Task: estimate the r²SCAN+U result for TiPuRbBr6 [C2/c, monoclinic].
Answer: magnetisation 0.24 T

Task: estimate the r2SCAN result for Ni3Co7 [Amm2, orthorhombic].
Answer: magnetisation 1.64 T and spin polarisation at Fermi level -65 %

Task: estimate the r2SCAN result for Sn2AuY2 [C2/m, monoclinic].
Answer: magnetisation 0.027 T and spin polarisation at Fermi level -20 %

Task: estimate the r²SCAN+rVV10 result for C8H24N6NiO4 [P-1, triclinic].
Answer: magnetisation 0.069 T